Simulation summary

Crystal & Space group & Functional & Fermi-level DOS projected onto La 5d orbitals (per eV per La atom) & Fermi-level DOS projected onto La 4f orbitals (per eV per La atom) & Fermi-level DOS projected onto Ni 3d orbitals (per eV per Ni atom) & Fermi-level DOS projected onto Au 5d orbitals (per eV per Au atom) & Fermi-level DOS projected onto Ge 4s orbitals (per eV per Ge atom) & Fermi-level DOS projected onto Ge 4p orbitals (per eV per Ge atom) \\
\hline
La$_{2}$Ni$_{3}$AuGe$_{4}$ & P$\bar{4}$m2, tetragonal & r2SCAN meta-GGA & 0.57 & 0.087 & 0.61 & 0.14 & 0.045 & 0.34 \\